Simulation summary

According to r2SCAN+rVV10, SbTeSe (C2/m, #12) (remark: may be too low, without LO-TO splitting) has a high-frequency edge of the phonon DOS of 232 cm⁻¹.
According to r2SCAN, SrSi2B2O8 (Pnma) has a high-frequency edge of the phonon DOS of 1217 cm⁻¹, a highest longitudinal-optic mode frequency at the Brillouin zone centre of 1217 cm⁻¹, an average phonon frequency of 575 cm⁻¹, a ΘD from the first moment of the phonon DOS of 1103 K, a maximum phonon gap width Δω_max of 14 cm⁻¹ and a vibrational zero-point energy of 107.0 meV per atom.
At the r2SCAN level, LiBC (P63/mmc, #194) shows a high-frequency edge of the phonon DOS of 1277 cm⁻¹, a highest longitudinal-optic mode frequency at the Brillouin zone centre of 1277 cm⁻¹, an average phonon frequency of 637 cm⁻¹, a ΘD from the first moment of the phonon DOS of 1221 K, a maximum phonon gap width Δω_max of 0 cm⁻¹ and a vibrational zero-point energy of 118.4 meV per atom.
At the r2SCAN level, AuP (Imma, #74) shows a high-frequency edge of the phonon DOS of 522 cm⁻¹, an average phonon frequency of 219 cm⁻¹, a ΘD from the first moment of the phonon DOS of 421 K, a maximum phonon gap width Δω_max of 93 cm⁻¹, a vibrational zero-point energy of 40.8 meV per atom and a gravimetric heat capacity at constant volume (298 K) of 0.192 J g⁻¹ K⁻¹.
According to r2SCAN, spinel CuRh2S4 (Fd-3m, #227) has a high-frequency edge of the phonon DOS of 392 cm⁻¹, an average phonon frequency of 235 cm⁻¹, a ΘD from the first moment of the phonon DOS of 451 K, a maximum phonon gap width Δω_max of 46 cm⁻¹, a vibrational zero-point energy of 43.7 meV per atom and a gravimetric heat capacity at constant volume (298 K) of 0.390 J g⁻¹ K⁻¹.
At the r2SCAN+U level, CrTaO4 (I41md, #109) shows a high-frequency edge of the phonon DOS of 858 cm⁻¹, an average phonon frequency of 397 cm⁻¹, a ΘD from the first moment of the phonon DOS of 761 K, a maximum phonon gap width Δω_max of 17 cm⁻¹, a vibrational zero-point energy of 73.8 meV per atom and a gravimetric heat capacity at constant volume (298 K) of 0.367 J g⁻¹ K⁻¹.
At the r2SCAN+U level, Zn3CoO4 (Pmn21, #31) shows a high-frequency edge of the phonon DOS of 569 cm⁻¹, a highest longitudinal-optic mode frequency at the Brillouin zone centre of 553 cm⁻¹, an average phonon frequency of 319 cm⁻¹, a ΘD from the first moment of the phonon DOS of 611 K, a maximum phonon gap width Δω_max of 114 cm⁻¹ and a vibrational zero-point energy of 59.3 meV per atom.
According to r2SCAN, Ba5(PO4)3Br (P63/m) has a high-frequency edge of the phonon DOS of 1073 cm⁻¹, a highest longitudinal-optic mode frequency at the Brillouin zone centre of 1073 cm⁻¹, an average phonon frequency of 382 cm⁻¹, a ΘD from the first moment of the phonon DOS of 734 K, a maximum phonon gap width Δω_max of 342 cm⁻¹ and a vibrational zero-point energy of 71.1 meV per atom.